Relaxed structures from a DFT study of CF2 adsorbed on bare α-Al2O3(1-102)

They can include metastable forms and reference structures, such as a clean host or a free molecule. Learned potentials proposed many of the starting structures, and made any amorphous part.

A slab (Al60CF2O90), relaxed in r2SCAN+rVV10 with the first 50 atoms held:
153
Lattice="10.7983 0 0 0.6738 11.2722 0 0 0 26" pbc="T T F"
O 1.942 0.214 5
O 6.597 0.615 5
O 8.556 2.468 5
O 2.412 2.869 5
O 4.371 4.723 5
O 9.026 5.123 5
O 10.985 6.977 5
O 4.841 7.378 5
O 6.8 9.231 5
O 0.657 9.632 5
Al 8.32 0.701 5.405
Al 1.066 1.7 5.405
Al 4.136 2.955 5.405
Al 7.68 3.955 5.405
Al 10.749 5.21 5.405
Al 3.495 6.209 5.405
Al 6.565 7.464 5.405
Al 10.109 8.464 5.405
Al 2.38 9.719 5.405
Al 5.924 10.718 5.405
O 10.227 0.906 5.92
O 4.373 1.151 5.92
O 6.042 3.16 5.92
O 10.987 3.405 5.92
O 1.858 5.415 5.92
O 6.802 5.66 5.92
O 8.472 7.669 5.92
O 2.618 7.914 5.92
O 4.287 9.924 5.92
O 9.231 10.169 5.92
Al 2.884 0.315 6.686
Al 6.163 1.457 6.686
Al 9.498 2.569 6.686
Al 1.978 3.712 6.686
Al 5.314 4.824 6.686
Al 8.592 5.966 6.686
Al 1.129 7.078 6.686
Al 4.408 8.221 6.686
Al 7.743 9.333 6.686
Al 11.021 10.475 6.686
O 7.975 1.323 7.135
O 1.775 1.754 7.135
O 3.791 3.577 7.135
O 8.389 4.008 7.135
O 10.404 5.831 7.135
O 4.204 6.263 7.135
O 6.22 8.086 7.135
O 10.818 8.517 7.135
O 2.035 10.34 7.135
O 6.633 10.772 7.135
O 5.485 1.721 8.401
O 10.095 2.15 8.416
O 1.306 3.977 8.418
O 5.91 4.417 8.401
O 7.921 6.241 8.409
O 1.728 6.656 8.416
O 3.729 8.483 8.418
O 8.341 8.921 8.409
O 10.345 10.743 8.415
O 4.145 11.167 8.411
Al 8.594 0.928 8.803
Al 1.105 2.054 8.803
Al 4.417 3.182 8.793
Al 7.715 4.309 8.8
Al 11.024 5.431 8.806
Al 3.537 6.561 8.807
Al 6.84 7.698 8.805
Al 10.15 8.814 8.806
Al 2.647 9.941 8.805
Al 5.955 11.069 8.802
O 7.095 0.097 9.493
O 1.225 0.346 9.497
O 2.913 2.356 9.51
O 7.846 2.601 9.492
O 9.527 4.6 9.497
O 3.67 4.856 9.513
O 5.343 6.86 9.51
O 10.287 7.106 9.499
O 1.155 9.11 9.503
O 6.087 9.364 9.499
Al 3.033 0.637 10.189
Al 6.361 1.753 10.184
Al 9.643 2.889 10.197
Al 2.177 4.017 10.209
Al 5.47 5.168 10.205
Al 8.784 6.285 10.181
Al 1.298 7.403 10.197
Al 4.591 8.528 10.204
Al 7.897 9.67 10.191
Al 11.195 10.792 10.198
O 5.289 3.224 10.519
O 4.838 0.543 10.567
O 9.439 0.973 10.598
O 0.665 2.799 10.594
O 7.278 5.063 10.566
O 1.102 5.471 10.595
O 3.105 7.288 10.604
O 7.709 7.75 10.57
O 9.706 9.56 10.585
O 3.504 9.98 10.586
O 2.326 0.932 11.845
O 9.416 5.887 11.836
O 6.916 1.389 11.873
O 8.967 3.189 11.861
O 2.828 3.64 11.902
O 4.792 5.383 11.945
O 0.637 7.692 11.871
O 5.221 8.128 11.863
O 7.227 9.979 11.866
O 1.005 10.385 11.866
Al 4.67 3.492 12.185
Al 5.457 0.184 12.311
Al 8.683 1.257 12.341
Al 1.197 2.325 12.303
Al 7.873 4.636 12.28
Al 0.401 5.749 12.301
Al 3.73 6.835 12.343
Al 7.042 8.043 12.292
Al 10.296 9.142 12.314
Al 2.816 10.227 12.309
O 4.641 1.807 12.99
O 6.359 3.827 12.995
O 7.211 6.35 13.002
O 10.524 1.545 13.103
O 0.513 4.026 13.062
O 2.241 5.987 13.136
O 8.821 8.325 13.073
O 2.959 8.532 13.089
O 4.616 10.568 13.062
O 9.548 10.823 13.101
Al 3.053 0.963 13.551
Al 9.644 3.243 13.605
Al 2.318 4.193 13.572
Al 9.052 6.516 13.573
Al 1.324 7.758 13.606
Al 4.862 8.752 13.587
Al 7.909 10.05 13.612
Al 11.446 11.012 13.597
Al 6.501 2.105 13.816
Al 5.77 5.605 13.814
O 6.336 0.265 14.016
O 8.284 2.111 14.021
O 2.171 2.452 13.999
O 8.813 4.751 13.955
O 10.784 6.577 13.983
O 4.634 6.964 13.98
O 6.584 8.854 13.993
O 11.235 9.24 13.995
O 2.38 11.088 13.98
O 4.165 4.1 14.294
C 4.876 3.287 15.031
F 6.228 5.207 15.396
F 4.317 3.131 16.203

A slab (Al60CF2O90), relaxed in r2SCAN+rVV10 with the first 50 atoms held:
153
Lattice="10.7983 0 0 0.6738 11.2722 0 0 0 26" pbc="T T F"
O 1.942 0.214 5
O 6.597 0.615 5
O 8.556 2.468 5
O 2.412 2.869 5
O 4.371 4.723 5
O 9.026 5.123 5
O 10.985 6.977 5
O 4.841 7.378 5
O 6.8 9.231 5
O 0.657 9.632 5
Al 8.32 0.701 5.405
Al 1.066 1.7 5.405
Al 4.136 2.955 5.405
Al 7.68 3.955 5.405
Al 10.749 5.21 5.405
Al 3.495 6.209 5.405
Al 6.565 7.464 5.405
Al 10.109 8.464 5.405
Al 2.38 9.719 5.405
Al 5.924 10.718 5.405
O 10.227 0.906 5.92
O 4.373 1.151 5.92
O 6.042 3.16 5.92
O 10.987 3.405 5.92
O 1.858 5.415 5.92
O 6.802 5.66 5.92
O 8.472 7.669 5.92
O 2.618 7.914 5.92
O 4.287 9.924 5.92
O 9.231 10.169 5.92
Al 2.884 0.315 6.686
Al 6.163 1.457 6.686
Al 9.498 2.569 6.686
Al 1.978 3.712 6.686
Al 5.314 4.824 6.686
Al 8.592 5.966 6.686
Al 1.129 7.078 6.686
Al 4.408 8.221 6.686
Al 7.743 9.333 6.686
Al 11.021 10.475 6.686
O 7.975 1.323 7.135
O 1.775 1.754 7.135
O 3.791 3.577 7.135
O 8.389 4.008 7.135
O 10.404 5.831 7.135
O 4.204 6.263 7.135
O 6.22 8.086 7.135
O 10.818 8.517 7.135
O 2.035 10.34 7.135
O 6.633 10.772 7.135
O 5.481 1.724 8.414
O 10.09 2.149 8.399
O 1.312 3.982 8.404
O 5.904 4.405 8.415
O 7.913 6.231 8.409
O 1.729 6.658 8.416
O 3.736 8.496 8.416
O 8.34 8.913 8.409
O 10.348 10.742 8.409
O 4.148 11.176 8.419
Al 8.591 0.921 8.803
Al 1.097 2.058 8.788
Al 4.412 3.182 8.807
Al 7.716 4.311 8.801
Al 11.026 5.431 8.801
Al 3.54 6.561 8.809
Al 6.841 7.687 8.804
Al 10.15 8.809 8.805
Al 2.656 9.955 8.805
Al 5.959 11.074 8.805
O 7.092 0.095 9.496
O 1.239 0.36 9.52
O 2.911 2.361 9.527
O 7.838 2.596 9.48
O 9.527 4.603 9.485
O 3.662 4.851 9.519
O 5.344 6.854 9.497
O 10.282 7.099 9.499
O 1.162 9.116 9.493
O 6.093 9.365 9.497
Al 3.035 0.656 10.229
Al 6.355 1.77 10.198
Al 9.618 2.897 10.175
Al 2.182 4.02 10.207
Al 5.488 5.146 10.203
Al 8.779 6.263 10.198
Al 1.286 7.407 10.192
Al 4.602 8.537 10.188
Al 7.904 9.66 10.186
Al 11.201 10.785 10.189
O 0.648 2.816 10.515
O 4.845 0.543 10.59
O 9.464 0.97 10.575
O 5.263 3.219 10.592
O 7.293 5.035 10.588
O 1.104 5.463 10.594
O 3.1 7.317 10.579
O 7.708 7.728 10.576
O 9.711 9.558 10.572
O 3.517 10.007 10.6
O 9.014 3.156 11.845
O 0.612 7.706 11.849
O 1.03 10.379 11.849
O 2.362 1.009 11.943
O 6.969 1.37 11.863
O 4.793 5.443 11.852
O 9.41 5.858 11.857
O 5.225 8.133 11.854
O 7.246 9.95 11.855
O 2.744 3.551 11.987
Al 1.127 2.397 12.167
Al 5.489 0.122 12.293
Al 8.825 1.321 12.337
Al 4.598 3.475 12.332
Al 7.955 4.553 12.334
Al 0.394 5.709 12.306
Al 3.718 6.903 12.296
Al 7.047 7.993 12.307
Al 10.303 9.145 12.301
Al 2.811 10.207 12.309
O 10.633 1.511 13.083
O 4.702 1.774 13.084
O 6.399 3.783 13.071
O 0.602 3.984 13.077
O 2.211 6.103 13.051
O 7.165 6.295 13.064
O 8.829 8.3 13.068
O 2.975 8.54 13.073
O 4.658 10.533 13.059
O 9.588 10.821 13.071
Al 3.176 0.823 13.633
Al 6.635 1.983 13.6
Al 2.417 4.421 13.646
Al 5.555 5.499 13.566
Al 9.051 6.486 13.593
Al 1.317 7.751 13.573
Al 4.893 8.736 13.595
Al 7.961 10.014 13.59
Al 0.679 11.001 13.596
O 6.383 0.215 13.987
O 8.342 2.071 14.002
Al 9.775 3.221 14.04
O 4.185 4.346 13.967
O 8.822 4.734 13.999
O 10.789 6.559 13.973
O 4.653 6.975 13.981
O 6.611 8.838 13.99
O 11.246 9.232 13.984
O 2.415 11.045 13.974
O 2.78 1.925 15.039
C 2.414 3.105 15.204
F 10.602 2.964 15.485
F 2.396 3.456 16.474

A slab (Al60CF2O90), relaxed in r2SCAN+rVV10 with the first 50 atoms held:
153
Lattice="10.7983 0 0 0.6738 11.2722 0 0 0 26" pbc="T T F"
O 1.942 0.214 5
O 6.597 0.615 5
O 8.556 2.468 5
O 2.412 2.869 5
O 4.371 4.723 5
O 9.026 5.123 5
O 10.985 6.977 5
O 4.841 7.378 5
O 6.8 9.231 5
O 0.657 9.632 5
Al 8.32 0.701 5.405
Al 1.066 1.7 5.405
Al 4.136 2.955 5.405
Al 7.68 3.955 5.405
Al 10.749 5.21 5.405
Al 3.495 6.209 5.405
Al 6.565 7.464 5.405
Al 10.109 8.464 5.405
Al 2.38 9.719 5.405
Al 5.924 10.718 5.405
O 10.227 0.906 5.92
O 4.373 1.151 5.92
O 6.042 3.16 5.92
O 10.987 3.405 5.92
O 1.858 5.415 5.92
O 6.802 5.66 5.92
O 8.472 7.669 5.92
O 2.618 7.914 5.92
O 4.287 9.924 5.92
O 9.231 10.169 5.92
Al 2.884 0.315 6.686
Al 6.163 1.457 6.686
Al 9.498 2.569 6.686
Al 1.978 3.712 6.686
Al 5.314 4.824 6.686
Al 8.592 5.966 6.686
Al 1.129 7.078 6.686
Al 4.408 8.221 6.686
Al 7.743 9.333 6.686
Al 11.021 10.475 6.686
O 7.975 1.323 7.135
O 1.775 1.754 7.135
O 3.791 3.577 7.135
O 8.389 4.008 7.135
O 10.404 5.831 7.135
O 4.204 6.263 7.135
O 6.22 8.086 7.135
O 10.818 8.517 7.135
O 2.035 10.34 7.135
O 6.633 10.772 7.135
O 5.487 1.726 8.416
O 10.085 2.15 8.405
O 1.308 3.982 8.404
O 5.906 4.402 8.418
O 7.912 6.23 8.413
O 1.729 6.663 8.409
O 3.736 8.49 8.412
O 8.339 8.915 8.411
O 10.344 10.744 8.412
O 4.157 11.173 8.414
Al 8.592 0.93 8.806
Al 1.095 2.058 8.793
Al 4.411 3.182 8.807
Al 7.716 4.308 8.805
Al 11.024 5.431 8.801
Al 3.538 6.558 8.806
Al 6.839 7.687 8.805
Al 10.148 8.813 8.804
Al 2.653 9.944 8.801
Al 5.969 11.074 8.806
O 7.097 0.099 9.504
O 1.237 0.348 9.497
O 2.913 2.356 9.507
O 7.843 2.6 9.501
O 9.524 4.603 9.496
O 3.664 4.852 9.513
O 5.343 6.851 9.503
O 10.276 7.105 9.494
O 1.158 9.116 9.494
O 6.095 9.364 9.5
Al 3.042 0.646 10.186
Al 6.352 1.778 10.207
Al 9.631 2.902 10.2
Al 2.179 4.022 10.206
Al 5.475 5.14 10.214
Al 8.776 6.269 10.195
Al 1.285 7.408 10.183
Al 4.602 8.527 10.187
Al 7.904 9.66 10.19
Al 11.205 10.791 10.186
O 0.655 2.798 10.526
O 4.853 0.545 10.591
O 9.466 0.976 10.592
O 5.258 3.221 10.606
O 7.282 5.038 10.597
O 1.097 5.478 10.569
O 3.097 7.31 10.578
O 7.705 7.732 10.582
O 9.711 9.564 10.58
O 3.519 9.988 10.578
O 0.609 7.712 11.847
O 2.359 0.959 11.863
O 6.974 1.385 11.881
O 9.006 3.174 11.886
O 2.737 3.58 11.932
O 4.779 5.431 11.875
O 9.4 5.88 11.854
O 5.218 8.126 11.857
O 7.246 9.958 11.861
O 1.034 10.389 11.854
Al 1.212 2.407 12.2
Al 5.49 0.128 12.298
Al 8.824 1.304 12.346
Al 4.54 3.489 12.347
Al 7.905 4.59 12.338
Al 0.401 5.73 12.276
Al 3.696 6.886 12.3
Al 7.032 7.991 12.31
Al 10.305 9.15 12.304
Al 2.824 10.207 12.28
O 0.558 4.005 12.962
O 2.193 6.094 13.049
O 4.654 10.54 13.037
O 10.636 1.541 13.108
O 4.693 1.775 13.099
O 6.368 3.791 13.113
O 7.138 6.296 13.07
O 8.823 8.311 13.077
O 2.971 8.547 13.067
O 9.594 10.825 13.082
Al 3.144 0.869 13.52
Al 6.651 1.999 13.617
Al 5.503 5.483 13.602
Al 9.046 6.5 13.584
Al 1.32 7.746 13.573
Al 4.878 8.738 13.587
Al 7.955 10.014 13.593
Al 0.698 11.009 13.591
Al 9.793 3.276 13.844
Al 2.336 4.398 13.768
O 6.396 0.227 13.998
O 8.374 2.093 14.033
O 4.107 4.32 14.011
O 8.805 4.752 13.99
O 10.779 6.566 13.977
O 4.629 6.978 13.995
O 6.596 8.846 13.991
O 11.26 9.239 13.986
O 2.438 11.076 13.986
F 2.283 2.341 14.068
O 10.841 3.545 15.461
C 1.114 4.16 15.483
F 1.467 4.539 16.72

A slab (Al60CF2O90), relaxed in r2SCAN+rVV10 with the first 50 atoms held:
153
Lattice="10.7983 0 0 0.6738 11.2722 0 0 0 26" pbc="T T F"
O 1.942 0.214 5
O 6.597 0.615 5
O 8.556 2.468 5
O 2.412 2.869 5
O 4.371 4.723 5
O 9.026 5.123 5
O 10.985 6.977 5
O 4.841 7.378 5
O 6.8 9.231 5
O 0.657 9.632 5
Al 8.32 0.701 5.405
Al 1.066 1.7 5.405
Al 4.136 2.955 5.405
Al 7.68 3.955 5.405
Al 10.749 5.21 5.405
Al 3.495 6.209 5.405
Al 6.565 7.464 5.405
Al 10.109 8.464 5.405
Al 2.38 9.719 5.405
Al 5.924 10.718 5.405
O 10.227 0.906 5.92
O 4.373 1.151 5.92
O 6.042 3.16 5.92
O 10.987 3.405 5.92
O 1.858 5.415 5.92
O 6.802 5.66 5.92
O 8.472 7.669 5.92
O 2.618 7.914 5.92
O 4.287 9.924 5.92
O 9.231 10.169 5.92
Al 2.884 0.315 6.686
Al 6.163 1.457 6.686
Al 9.498 2.569 6.686
Al 1.978 3.712 6.686
Al 5.314 4.824 6.686
Al 8.592 5.966 6.686
Al 1.129 7.078 6.686
Al 4.408 8.221 6.686
Al 7.743 9.333 6.686
Al 11.021 10.475 6.686
O 7.975 1.323 7.135
O 1.775 1.754 7.135
O 3.791 3.577 7.135
O 8.389 4.008 7.135
O 10.404 5.831 7.135
O 4.204 6.263 7.135
O 6.22 8.086 7.135
O 10.818 8.517 7.135
O 2.035 10.34 7.135
O 6.633 10.772 7.135
O 5.488 1.725 8.41
O 10.094 2.151 8.411
O 1.301 3.981 8.411
O 5.91 4.407 8.412
O 7.915 6.235 8.412
O 1.725 6.662 8.413
O 3.733 8.487 8.413
O 8.337 8.914 8.413
O 10.344 10.742 8.412
O 4.154 11.169 8.41
Al 8.593 0.925 8.804
Al 1.105 2.053 8.803
Al 4.408 3.181 8.803
Al 7.719 4.307 8.804
Al 11.022 5.437 8.804
Al 3.536 6.565 8.806
Al 6.835 7.691 8.805
Al 10.148 8.815 8.804
Al 2.655 9.942 8.803
Al 5.962 11.069 8.804
O 7.096 0.092 9.499
O 1.234 0.345 9.495
O 2.911 2.351 9.495
O 7.848 2.599 9.497
O 9.525 4.605 9.497
O 3.664 4.855 9.495
O 5.342 6.861 9.505
O 10.275 7.109 9.498
O 1.155 9.113 9.498
O 6.091 9.363 9.504
Al 3.039 0.643 10.188
Al 6.351 1.766 10.188
Al 9.655 2.898 10.187
Al 2.167 4.024 10.188
Al 5.469 5.151 10.189
Al 8.778 6.279 10.19
Al 1.288 7.406 10.193
Al 4.597 8.531 10.209
Al 7.896 9.657 10.194
Al 11.212 10.785 10.19
O 4.85 0.545 10.578
O 9.46 0.97 10.581
O 0.664 2.8 10.58
O 5.273 3.222 10.579
O 7.279 5.053 10.582
O 1.088 5.48 10.583
O 3.097 7.308 10.588
O 7.697 7.733 10.587
O 9.706 9.561 10.584
O 3.515 9.988 10.578
O 2.365 0.945 11.854
O 6.972 1.368 11.856
O 8.986 3.195 11.858
O 2.783 3.627 11.856
O 4.801 5.445 11.856
O 9.397 5.882 11.859
O 0.612 7.703 11.86
O 5.203 8.149 11.893
O 7.22 9.948 11.871
O 1.033 10.387 11.859
Al 5.437 0.122 12.303
Al 8.785 1.241 12.304
Al 1.26 2.381 12.305
Al 4.594 3.489 12.302
Al 7.877 4.635 12.305
Al 0.413 5.745 12.309
Al 3.701 6.895 12.32
Al 7.002 8.002 12.31
Al 10.305 9.142 12.305
Al 2.85 10.249 12.306
O 4.628 10.574 13.046
O 10.571 1.544 13.072
O 4.722 1.79 13.069
O 6.39 3.798 13.069
O 0.531 4.043 13.074
O 2.201 6.05 13.076
O 7.146 6.304 13.077
O 8.807 8.312 13.075
O 2.95 8.547 13.079
O 9.58 10.811 13.067
Al 3.082 0.993 13.577
Al 6.624 1.995 13.581
Al 9.694 3.25 13.588
Al 2.441 4.247 13.586
Al 5.51 5.489 13.583
Al 9.049 6.506 13.585
Al 1.321 7.758 13.588
Al 7.957 10.025 13.579
Al 0.69 11.012 13.583
Al 4.811 8.77 13.694
O 6.393 0.228 13.993
O 8.347 2.081 13.992
O 2.204 2.478 13.99
O 4.164 4.321 13.99
O 8.816 4.737 13.992
O 10.771 6.592 13.995
O 4.637 6.962 13.992
O 6.613 8.859 14.049
O 11.241 9.246 13.995
O 2.411 11.096 13.995
C 5.029 9.313 15.665
F 5.256 10.513 16.09
F 5.376 8.498 16.602
